Simulation summary

Crystal, Space group, Case, Theory, DOS near E_F (about ±0.4 eV) [states/eV per atom]
Sc8GeAs5, #82, "neutral Sc vacancy (site 2 of 2), 28-atom simulation cell", HISS, 0.641
Y3InN2, #194, -, LDA, 0.434